crystal & method & remark & forward barrier Ea,fwd, referenced to the adsorbed reactant [eV] \\
\hline
CHOH(a) → COH(a) + H(a) on the Cu(111) facet & rev-vdW-DF2 & this method missed its lab check & 0.78 \\